Simulation summary

PBEsol gives orthorhombic Cu₄Zn₂SiGeSe₈ (No. 38) a mixing enthalpy with respect to I4̄2m Cu₂ZnGeSe₄ and I4̄2m Cu₂ZnSiSe₄ of 1.142 meV/atom.